Within MACE-MPA-0 (machine-learned potential), CrReS$_6$ (P4/m) is found to have a volume per atom of 20.3 Å^3/atom.
La$_3$Si$_2$ (P4/mbm) (-0.8% (001) biaxial strain) was studied in GGA-PBEsol, where its average DOS within approximately ±0.2 eV of the Fermi level equals 1.132 states/eV per atom.